Calculated properties

crystal; symmetry; case; functional; remark; result
trigonal GaNbCGe; P3m1; -; PBE; -; electronic DOS in a window of about ±0.2 eV centered on the Fermi energy 0.442 states/eV per atom
cubic CuCd; Pm-3m; biaxially strained by +1.5% in the (001) plane; optB88-vdW; -; "electronic DOS in a window of about ±0.2 eV centered on the Fermi energy 0.265 states/eV per atom; mean Fermi velocity ⟨v_F⟩ 14.21 10⁵ m/s; ⟨σ_∥⟩ (tension positive) 0.398 GPa"
hexagonal ZrReS2Te2; P-6m2; -; PBE+D3(BJ); -; "electronic DOS in a window of about ±0.2 eV centered on the Fermi energy 0.913 states/eV per atom; electron spin polarization in an energy window around E_F 3.16 %; highest spin moment of any atom 0.039 μB"
monoclinic MoReS4; Pm; ε_biax = +3% in the (001) plane, all other strains zero; PBE+D3(BJ); doubtful: the average over energy may be far from the value at the Fermi level itself, and can even change the other way; electronic DOS in a window of about ±0.2 eV centered on the Fermi energy 0.557 states/eV per atom
rhombohedral MgGePBi; R3m; P = 8 GPa; r²SCAN; doubtful; electronic DOS in a window of about ±0.2 eV centered on the Fermi energy 0.291 states/eV per atom
LaTiPb; P63/mmc; -; rev-vdW-DF2; -; electronic DOS in a window of about ±0.2 eV centered on the Fermi energy 1.135 states/eV per atom
orthorhombic SnGe9; Imm2; biaxially strained by -2% in the (100) plane; GFN1-xTB (tight binding); -; electronic DOS in a window of about ±0.2 eV centered on the Fermi energy 0.050 states/eV per atom
PtPdNi2Si4; Pm; -; PW91; -; electronic DOS in a window of about ±0.2 eV centered on the Fermi energy 0.257 states/eV per atom
tetragonal TiCo2Ni; P4/mmm; -; PBEsol; -; "electronic DOS in a window of about ±0.2 eV centered on the Fermi energy 0.952 states/eV per atom; mean Fermi velocity ⟨v_F⟩ 2.395 10⁵ m/s; electron spin polarization in an energy window around E_F -49.03 %; highest spin moment of any atom 0.844 μB"
tetragonal LaC2; -; P = 4 GPa; r2SCAN+D4; -; "electronic DOS in a window of about ±0.2 eV centered on the Fermi energy 0.311 states/eV per atom; mean Fermi velocity ⟨v_F⟩ 7.812 10⁵ m/s"
tetragonal CrMoO6; P4/mmm; -; PBE; -; electronic DOS in a window of about ±0.2 eV centered on the Fermi energy 0.434 states/eV per atom
tetragonal InAgTe2; P-42_1m; using the YAgTe2 cell parameters; LAK; doubtful; electronic DOS in a window of about ±0.2 eV centered on the Fermi energy 0.207 states/eV per atom
Ti3CN; R-3; -; PBE; -; electronic DOS in a window of about ±0.2 eV centered on the Fermi energy 0.726 states/eV per atom
monoclinic Si2CGe; Pm; -; PBEsol; -; electronic DOS in a window of about ±0.2 eV centered on the Fermi energy 0.074 states/eV per atom
hexagonal LaFe3Si2; P6/mmm; using the LaRu3Si2 cell parameters; PBE; -; "electronic DOS in a window of about ±0.2 eV centered on the Fermi energy 1.041 states/eV per atom; electron spin polarization in an energy window around E_F -45.02 %; highest spin moment of any atom 1.455 μB"
L12 ScAl3; -; -; LDA; -; "electronic DOS in a window of about ±0.2 eV centered on the Fermi energy 0.316 states/eV per atom; mean Fermi velocity ⟨v_F⟩ 7.329 10⁵ m/s"
TaWCo4; F-43m; -; PBE; -; "electronic DOS in a window of about ±0.2 eV centered on the Fermi energy 1.610 states/eV per atom; electron spin polarization in an energy window around E_F -8.27 %; highest spin moment of any atom 0.145 μB"
Co3Ir; Pmm2; +3% biaxial strain in the (001) plane, other dimensions held; PBEsol; -; "electronic DOS in a window of about ±0.2 eV centered on the Fermi energy 1.132 states/eV per atom; electron spin polarization in an energy window around E_F -32.36 %; highest spin moment of any atom 1.895 μB"
orthorhombic TiVO4; Cmmm; biaxially strained by +1.2% in the (100) plane; PBEsol; -; "electronic DOS in a window of about ±0.2 eV centered on the Fermi energy 0.488 states/eV per atom; electron spin polarization in an energy window around E_F 98.58 %; highest spin moment of any atom 0.923 μB; strain energy per atom 4.930 meV/atom; ⟨σ_∥⟩ (tension positive) 6.756 GPa"
3R-TaS2; R3m; -; LDA (VWN); -; "electronic DOS in a window of about ±0.2 eV centered on the Fermi energy 0.745 states/eV per atom; mean Fermi velocity ⟨v_F⟩ 2.778 10⁵ m/s"
orthorhombic Co2PtRh; Cmmm; -; PBEsol; -; "electronic DOS in a window of about ±0.2 eV centered on the Fermi energy 1.304 states/eV per atom; mean Fermi velocity ⟨v_F⟩ 3.117 10⁵ m/s; electron spin polarization in an energy window around E_F -48.80 %; highest spin moment of any atom 1.980 μB"
hexagonal MoRh; P-6m2; -; r²SCAN; -; "electronic DOS in a window of about ±0.2 eV centered on the Fermi energy 0.892 states/eV per atom; mean Fermi velocity ⟨v_F⟩ 5.090 10⁵ m/s"
cubic YGa3; Pm-3m; -; rSCAN; -; electronic DOS in a window of about ±0.2 eV centered on the Fermi energy 0.416 states/eV per atom
orthorhombic Ir7Pt; Cmmm; biaxially strained by +1.2% in the (010) plane; r²SCAN; -; "electronic DOS in a window of about ±0.2 eV centered on the Fermi energy 1.010 states/eV per atom; strain energy per atom 7.773 meV/atom; ⟨σ_∥⟩ (tension positive) 7.033 GPa"
trigonal AuTlS2; P3m1; -; LDA; -; "electronic DOS in a window of about ±0.2 eV centered on the Fermi energy 0.372 states/eV per atom; mean Fermi velocity ⟨v_F⟩ 2.987 10⁵ m/s"
NiCuAl5; Cm; -; BLYP; -; electronic DOS in a window of about ±0.2 eV centered on the Fermi energy 0.335 states/eV per atom
Pt2Al3; P-3m1; at 8 GPa; LDA; -; electronic DOS in a window of about ±0.2 eV centered on the Fermi energy 0.165 states/eV per atom
PbSiCSn; R3m; at 3 GPa; r²SCAN; -; electronic DOS in a window of about ±0.2 eV centered on the Fermi energy 0.288 states/eV per atom
HfSnS4; Cmmm; -; PBE; -; electronic DOS in a window of about ±0.2 eV centered on the Fermi energy 0.062 states/eV per atom
trigonal YbMn2Sb2; P-3m1; biaxially strained by -2% in the (0001) plane; PBEsol; doubtful; electronic DOS in a window of about ±0.2 eV centered on the Fermi energy 0.377 states/eV per atom
Zn2Al5; C2/m; +3% biaxial strain in the (001) plane; PBE; -; "electronic DOS in a window of about ±0.2 eV centered on the Fermi energy 0.383 states/eV per atom; ⟨σ_∥⟩ (tension positive) 3.426 GPa"
orthorhombic Cu6SnSb; Pmm2; uniaxial strain ε = +3% along [001]; r²SCAN; -; electronic DOS in a window of about ±0.2 eV centered on the Fermi energy 0.216 states/eV per atom